Calculated properties

VCoSi(110) surface (space group F-43m, No. 216), 15.3 Å thick film / r2SCAN meta-GGA / surface energy 2.96 J/m²